Formula & System & Functional & Remark & Result \\
\hline
pristine ruthenium (0001) substrate & Cl atom (bonded to 3 Ru of the surface) of reacted SiCl4 (split into Cl3Si (on Ru) and Cl (on Ru)), 0.99 nm⁻² coverage & r2SCAN ΔSCF on r2SCAN+rVV10 geometries & not checked against measurements; other products may be lower & core-level Cl 2p3/2 binding-energy shift (relative to Cl bonded to Si in gaseous SiCl4, after adding the adsorbate-free surface's work function) -2.87 eV; initial-state part of the Cl 2p3/2 shift (relative to Cl bonded to Si in gaseous SiCl4, after adding the adsorbate-free surface's work function) 0.56 eV; final-state (screening) part of the Cl 2p3/2 shift (relative to Cl bonded to Si in gaseous SiCl4, after adding the adsorbate-free surface's work function) -3.43 eV \\
In-Ga-Zn oxide (amorphous, 2:1:2 metal atomic ratio) & O atom (bonded to 3 In and 1 Zn at 1.92 to 2.27 Å), melt-quench model no. 4, without defects & r2SCAN with semicore states & such values missed their lab check; a learned potential made the glass & quadrupole coupling C_Q of ¹⁷O 1.31 MHz \\
Si₃Ge (space group P-4m2) in which As replaces 2.08% of the Si atoms (7.5×10²⁰ cm⁻³) & ordered alloy, periodic array of neutral dopants, site beside 2 Si and 2 Ge, at the undoped r2SCAN lattice, site symmetry mm2, no spin-orbit coupling & TASK on r2SCAN geometries & not checked against measurements; another form is close in energy, and other methods may prefer it & Fermi level above the conduction band edge (undoped host with as many electrons in rigid bands) 0.456 eV; density of states at the Fermi level (undoped host with as many electrons in rigid bands) 4e+21 per eV per cm³ \\
the gas-phase dissociation CF3COMe⁻ → CF3C(O)CH2⁻ + H & parent molecule: 1,1,1-trifluoroacetone & ωB97M-V//ωB97X-D3(BJ) & not checked against measurements & dissociation energy at 0 K 1.68 eV \\
gas-phase dissociation WOCl4(PMe3) → WCl4(PMe3) + O & - & r2SCAN-D4//ωB97X-D3(BJ) & not checked against measurements & bond dissociation energy at 0 K 5.81 eV \\
gaseous TiFCl3 & name: trichlorofluorotitanium & CCSD(T)//ωB97X-D3(BJ) & - & vertical ionization energy 11.95 eV \\
the aqueous cleavage of the Ge-Si bond of Ge(OSiH3)3-SiH3 (a cluster model of SiGe under its native oxide) by HF & 3 further explicit waters, etchant at 1 mol/L, direct path with no adduct & r2SCAN-D4/SMD//B3LYP-D4 & this method missed its lab check; the change with temperature is unreliable; ωB97M-V's barriers for Ge and SiGe are far above those from measured etch rates & log10 of the Eyring rate per bond in s⁻¹ (80 °C, 1 mol/L of etchant) -13.4 \\
gas-phase reaction GaF3(PH3) → GaF3 + PH3 & - & a collision-limit estimate on ωB97M(2)//PBE0-D3(BJ) & not checked against measurements & log10 of an upper bound on the high-pressure rate constant in s⁻¹ (200 °C) 7.6; log10 of an upper bound on the high-pressure rate constant in s⁻¹ (300 °C) 9.2; log10 of an upper bound on the high-pressure rate constant in s⁻¹ (400 °C) 10.4 \\
amorphous Al2O3 with 7.2 OH per nm² & C atom (in C12H33HfN4; bonded to 2 H, N and C; C-N 1.46 Å, C-C 1.53 Å; one of 3 alike) of reacted Hf(NEtMe)4 (turned into C12H33HfN4 (with H from the slab, on O)), coverage 0.45 per nm² & PBEsol ΔSCF on r2SCAN+rVV10 geometries & its lab check passed, but had no case like this; one small patch, and a learned potential made the glass; the surface is metastable, as it has a lower form; other products may be lower & core-level C 1s binding energy (from the vacuum level of the adsorbate-free surface, calibrated to one measured line) 290.77 eV \\
bare Si(100), with buckled dimers (p(2×2)) & surface Si atom (bonded to 3 Si, and to N of the adsorbate; 0.5 Å below the adsorbate-free surface's top heavy atom) beside intact adsorbed N2H4, coverage 0.85 per nm² & r2SCAN on r2SCAN+rVV10 geometries & at best metastable, as a reacted form is lower & Bader charge of Si (ground state) 0.18 e; Bader charge of Si (with the core hole, counting its charge) -0.60 e \\
methylated a-SiO₂ representing SiOCH, with surface densities of 2.8 nm⁻² for Si-CH₃ and 1.4 nm⁻² for OH & RuO4 adsorbed on a full inhibitor layer of methanesulfonic acid (bound by MeSO3H + OH* → CH3SO3* + H2O; 0.7 per nm²), 1.45 nm² supercell & ωB97M-V//r2SCAN+rVV10 & not checked against measurements; one patch of a glass that a learned potential made; the slab may have a lower form & molecular adsorption energy (negative if bound) -0.47 eV \\
a-InGaZnO₄ with a surface OH coverage of 6.9 per nm² & tetrakis(dimethylamido)hafnium adsorbed on a full inhibitor layer of aniline (bound by aniline + OH* → C6H6N* + H2O; 4.3 per nm²), less one molecule per cell,, 1.16 nm² supercell & transition-state theory on rev-vdW-DF2//r2SCAN+rVV10 & not checked against measurements; one patch of a glass that a learned potential made; the slab has a lower form; with estimated vibrations & Arrhenius activation energy of molecular desorption (250 °C) 0.69 eV; log10 of the rate constant of molecular desorption in s⁻¹ (150 °C) 10.8; log10 of the rate constant of molecular desorption in s⁻¹ (250 °C) 12.4 \\
antipolar orthorhombic (Pbca) Hf0.5Zr0.5O2 with Ce on 6.25% of the cation sites & clamped to the polar phase's (111) plane at 0% biaxial strain, in its own lowest orientation, one quasi-random Hf15Zr15Ce2O64 cell & PBEsol & not checked against measurements & energy relative to the polar Pca21 film -9.3 meV per formula unit \\
pristine cobalt (0001) substrate & C atom (bonded to O and Mo, and to 3 Co of the surface; one of 2 alike) of intact adsorbed Mo(CO)6, 1.19 nm⁻² coverage & r2SCAN on r2SCAN+rVV10 geometries & at best metastable, as a reacted form is lower & Bader charge of C (ground state) 0.38 e; Bader charge of C (with the core hole, counting its charge) -0.31 e; local spin moment of C (ground state) -0.08 μB; local spin moment of C (with the core hole) -0.14 μB; adsorbate's gain of Bader electrons with the core hole (which overstates the charge transfer) 1.11 \\
2H-MoS₂ & aluminum interstitial (Alᵢ) & HSE06 & a lower state may be missing; this method missed its lab check & transition level above valence band (+2/+1) 0.44 eV; transition level below conduction band (+2/+1) 1.00 eV \\
In-Ga-Zn oxide (amorphous, 5:1:3 metal atomic ratio) & O atom (bonded to 2 In and 2 Zn; 3.60 Å from the defect) at interstitial H (charge -1; as H on metal; nearest metals Zn at 1.7 Å, Zn at 1.8 Å, Zn at 1.9 Å, In at 3.3 Å and In at 3.3 Å) & r2SCAN & such values missed their lab check; a learned potential made the glass; usually not the lowest form at this charge & quadrupole coupling C_Q of ¹⁷O -1.96 MHz; field-gradient asymmetry η 0.78 \\